{"formula": "Pt(111) whose terrace holds 5.6 Cl atoms per nm²", "case": "etch step *PtCl2 + *Cl → PtCl3(g) (the Pt is an adatom, and takes Cl from the terrace), surface area of 1.07 nm² per cell", "xc": "r2SCAN+rVV10", "remark": "its electronic state is in doubt", "QTAIM charge of the reacting Pt atom in the transition state [e]": 0.51, "QTAIM charge of the reacting Cl atom in the transition state [e]": -0.37}